First-principles data

r2SCAN+rVV10 predicts that wurtzite GaN with Sc on 37.5% of the cation sites (stress-free, one quasi-random Ga30Sc18N48 cell) has a volume per cation of 24.70 Å^3, a c/a of 1.566 and a mean wurtzite internal parameter u of 0.3878.